First-principles data

| Compound | Symmetry | Functional | Result | observed |
|---|---|---|---|---|
| rubidium cadmium fluoride Rb2CdF4 | I4/mmm, No. 139 | PET-MAD-S 1.6 (machine-learned potential) | G_VRH 17.94 GPa; polycrystalline Young's modulus (Hill) 47.33 GPa; elastic stiffness constant C11 86.71 GPa; elastic stiffness constant C12 18.25 GPa; elastic stiffness constant C13 26.24 GPa; elastic stiffness constant C33 77.76 GPa | - |
| calcium tin oxide CaSn2O3 | Pnma, No. 62 | SevenNet-0+D3(BJ) (machine-learned potential) | G_VRH 12.29 GPa; polycrystalline Young's modulus (Hill) 31.07 GPa; Poisson's ratio from the Hill-averaged bulk and shear moduli 0.264 | - |
| Cu2In2Se3S | C2 | PET-OMat-S (machine-learned potential) | G_VRH 21.65 GPa; polycrystalline Young's modulus (Hill) 57.52 GPa; maximum zone-centre vibrational frequency of the computational cell 271.9 cm-1; excess enthalpy over a mechanical mixture of I-42d CuInSe2 and I-42d CuInS2 1.939 meV per atom; Poisson's ratio from the Hill-averaged bulk and shear moduli 0.328; polycrystalline P-wave velocity 3.988 km/s | - |
| InSeS | Cm, No. 8 | r2SCAN+D3(BJ) | G_VRH 15.33 GPa; polycrystalline Young's modulus (Hill) 40.06 GPa; excess enthalpy over a mechanical mixture of C2/m InSe2 and C2/m InS2 14.58 meV per atom; Poisson's ratio from the Hill-averaged bulk and shear moduli 0.307 | - |
| ScAlO3 | P21/m | rigid-ion Morse (force field) | G_VRH 71.01 GPa; polycrystalline Young's modulus (Hill) 186.3 GPa; Poisson's ratio from the Hill-averaged bulk and shear moduli 0.311; polycrystalline P-wave velocity 8.698 km/s; speed of sound (shear waves, polycrystal) 4.551 km/s; elastic Debye temperature θ_D 669.2 K | ScAlO3 (Pnma): transverse speed of sound 4.86 km/s (polycrystal, bulk density 4.15 g/cm3); ScAlO3 (perovskite, Pnma): shear modulus 140 GPa (isotropic aggregate value), longitudinal speed of sound 10.08 km/s (isotropic aggregate) |
| Nb-Mo compound NbMo6 | R-3m, No. 166 | MACE-MPA-0 (machine-learned potential) | G_VRH 108.4 GPa; polycrystalline Young's modulus (Hill) 291.1 GPa; elastic stiffness constant C11 443.2 GPa; elastic stiffness constant C12 227.1 GPa; elastic stiffness constant C13 253.5 GPa; elastic stiffness constant C33 419.5 GPa | - |
| Cs2YbBrCl3 | Immm, No. 71 | r²SCAN | G_VRH 8.89 GPa; polycrystalline Young's modulus (Hill) 23.30 GPa; excess enthalpy over a mechanical mixture of I4/mmm Cs2YbCl4 and I4/mmm Cs2YbBr4 21.09 meV per atom; Poisson's ratio from the Hill-averaged bulk and shear moduli 0.311; polycrystalline P-wave velocity 2.832 km/s; speed of sound (shear waves, polycrystal) 1.484 km/s | - |
| RbNaLiAsCl6 | R3, No. 146 | SevenNet-l3i5+D3(BJ) (machine-learned potential) | G_VRH 4.87 GPa; polycrystalline Young's modulus (Hill) 13.12 GPa; maximum zone-centre vibrational frequency of the computational cell 291.2 cm-1; excess enthalpy over a mechanical mixture of R-3 RbLi2AsCl6 and R-3 RbNa2AsCl6 4.099 meV per atom; Poisson's ratio from the Hill-averaged bulk and shear moduli 0.348; polycrystalline P-wave velocity 2.966 km/s | - |